{"formula": "Mg3La4Ge", "sg": "P4/mmm", "case": "(110) slab, film 11.1 angstroms in thickness", "xc": "HSE", "work function [eV]": 3.2}
{"formula": "BaBe2N2", "sg": "I4/mcm", "case": "(101) slab, film 4.7 angstroms in thickness", "xc": "r²SCAN+rVV10", "electron affinity [eV]": 1.0}
{"formula": "CoNi4Si10", "sg": "C2/m", "case": "neutral Ni-site vacancy (site 2 of 2), 45-atom host supercell", "xc": "r²SCAN", "density of states within about 0.4 eV of the Fermi level [states/eV per atom]": 0.231}
{"formula": "SnGe3C2", "sg": "P3m1", "case": "(11-20) surface, 7.2 Å film", "xc": "GAM", "density of states within about 0.2 eV of the Fermi level [states/eV per atom]": 0.316}